Relaxed structures from a DFT study of a free-standing (0001) film of 6 cation layers cut from wurtzite (P63mc) AlN; 2×2 cell, with 2 × (OH⁻ added on the positive face and H⁺ added on the negative face) per 33 Å² cell

They can include metastable forms, forms that only their symmetry keeps from distorting, and reference structures, such as a clean host or a free molecule. Many lattices were held, and may come from another functional. Learned potentials proposed many of the starting structures, and made any amorphous part.

A film (24 Al, 4 H, 24 N and 2 O atoms), relaxed in r2SCAN+rVV10:
54
Lattice="6.2034 0 0 3.1017 5.3723 0 0 0 30" pbc="T T F"
H 4.656 0.898 6.977
H 6.204 3.587 6.977
N 4.649 0.903 8.001
N 6.199 3.589 8.001
N 1.554 0.899 8.163
N 3.106 3.585 8.172
Al 3.059 1.82 8.508
Al 6.243 1.774 8.526
Al 4.611 4.508 8.51
Al 7.792 4.46 8.527
N 3.127 1.779 10.495
N 6.173 1.813 10.465
N 4.678 4.469 10.5
N 7.722 4.497 10.465
Al 1.553 0.901 10.867
Al 3.104 3.584 10.86
Al 4.648 0.901 10.998
Al 6.198 3.588 11.002
N 1.542 0.91 12.9
N 4.657 0.892 12.925
N 3.094 3.588 12.882
N 6.205 3.581 12.936
Al 3.099 1.801 13.349
Al 4.638 4.488 13.349
Al 6.201 1.789 13.396
Al 7.763 4.474 13.386
N 3.121 1.792 15.339
N 4.645 4.488 15.329
N 7.756 4.472 15.34
N 6.181 1.792 15.365
Al 1.554 0.912 15.78
Al 4.646 0.872 15.824
Al 3.104 3.583 15.805
Al 6.195 3.595 15.8
N 1.555 0.946 17.699
N 6.183 3.606 17.749
N 3.112 3.584 17.763
N 4.648 0.826 17.933
Al 3.084 1.809 18.243
Al 6.218 1.826 18.222
Al 4.646 4.541 18.175
Al 7.748 4.362 18.338
O 4.521 4.758 19.98
N 6.189 1.819 20.106
N 3.141 1.815 20.192
Al 4.678 0.83 20.252
N 7.826 4.366 20.521
Al 1.548 1.04 20.682
Al 3.443 3.567 20.843
Al 6.358 3.261 21.279
O 4.763 3.428 22.051
N 1.232 1.928 22.394
H 6.754 1.507 23.023
H 2.032 2.156 22.98
